DFT (PBEsol) predicts that ScZr2N3 (P-3m1, No. 164) (remark: without LO-TO splitting) has a top zone-centre optical mode of 546 1/cm.

SevenNet-l3i5 (machine-learned potential) gives ZrV2C2 (Immm, No. 71) (cell parameters taken from TiV2C2) (remark: without LO-TO splitting) a top zone-centre optical mode of 734 1/cm.

HSE06+D3(BJ) gives Ga2TeS (R3m) (remark: without LO-TO splitting) a top zone-centre optical mode of 322 1/cm.

DFT (PBEsol) predicts that CuBS2 (P2_1, No. 4) (remark: without LO-TO splitting) has a top zone-centre optical mode of 875 1/cm.

r2SCAN meta-GGA gives V2In (I4/mmm) (-2% biaxial strain in the (001) plane) (remark: without LO-TO splitting) a top zone-centre optical mode of 309 1/cm.

DFT (PBEsol) gives InHgBi2Sb2 (Pm, No. 6) (remark: without LO-TO splitting) a top zone-centre optical mode of 121 1/cm.

r2SCAN meta-GGA gives LaSc5O9 (Cm, No. 8) (under uniaxial strain of -2.4% in the [010] direction) (remark: without LO-TO splitting) a top zone-centre optical mode of 686 1/cm.

GFN1-xTB (tight binding) gives GeSn8C (R3m, No. 160) (remark: without LO-TO splitting) a top zone-centre optical mode of 534 1/cm.

optB88-vdW gives RuPt2Zn (P4/mmm) (remark: without LO-TO splitting) a top zone-centre optical mode of 211 1/cm.

DFT (PBEsol) predicts that Ti3W3Al2C4 (P-3m1, No. 164) (remark: without LO-TO splitting) has a top zone-centre optical mode of 681 1/cm.

r2SCAN meta-GGA predicts that RbLiTeBr6 (P312, No. 149) (cell parameters taken from RbLiTeCl6) (remark: without LO-TO splitting) has a top zone-centre optical mode of 311 1/cm.

r2SCAN meta-GGA predicts that Mg2Zn2TeS3 (Cm, No. 8) (remark: without LO-TO splitting) has a top zone-centre optical mode of 372 1/cm.